First-principles data

The (11-20) face of hexagonal Mg4IrRhGe2 (P-6m2) (10.7 Å thick film) was studied in GGA-PBEsol, where its DOS within ~0.2 eV of E_F equals 0.457 states/eV per atom.
Within GGA-PBEsol, a slab cut parallel to the (110) plane of Zr2NbIn (around 12 angstroms thick, outermost indium swapped out for aluminum) is found to have a DOS within ~0.2 eV of E_F of 1.181 states/eV per atom.
The (11-20) face of trigonal Mg6Pd2Zn (P-3m1) (9.2 Å thick film) was studied in TM (remark: doubtful), where its DOS within ~0.2 eV of E_F equals 0.389 states/eV per atom.
Within r²SCAN, the (100) surface of TiPt7 (I4/mmm) (9.7 Å film) is found to have a DOS within ~0.2 eV of E_F of 0.787 states/eV per atom.
The (111) surface of Mg6Si2N (Fm-3m) (4.9 Å film) was studied in BEEF-vdW (remark: doubtful), where its DOS within ~0.2 eV of E_F equals 0.390 states/eV per atom.
Within SOGGA, a slab cut parallel to the (10-10) plane of Rh2In2Sn (≈8-Å-thick layer, indices in the ordered crystal's lattice basis) is found to have a DOS within ~0.2 eV of E_F of 0.545 states/eV per atom.
The (110) face of cubic MnRuIrGe (F-43m) (4.2 Å thick film) was studied in r2SCAN+rVV10 (remark: doubtful), where its DOS within ~0.2 eV of E_F equals 0.853 states/eV per atom, its degree of spin polarisation around E_F equals 46.23 % and its largest local magnetic moment (spin contribution) equals 4.079 μB.
The (010) face of orthorhombic Au3Sn2 (Fdd2) (3.5 Å thick film) was studied in TM, where its DOS within ~0.2 eV of E_F equals 0.510 states/eV per atom.
The (0001) face of rhombohedral Rh2Ni3 (R-3m) (10.3 Å thick film) was studied in GGA-PBEsol, where its DOS within ~0.2 eV of E_F equals 1.699 states/eV per atom, its degree of spin polarisation around E_F equals -39.27 % and its largest local magnetic moment (spin contribution) equals 0.871 μB.
Within GGA-PBEsol, the (11-20) surface of TiW6 (R-3) (5.9 Å film) is found to have a DOS within ~0.2 eV of E_F of 1.179 states/eV per atom.
Within HISS, rhombohedral Ti2Au2C (R-3m) is found to have a DOS within ~0.2 eV of E_F of 0.291 states/eV per atom.
Within HSE, a (001) film of Ti5O2 (about 8 Å thick) is found to have a DOS within ~0.2 eV of E_F of 0.434 states/eV per atom.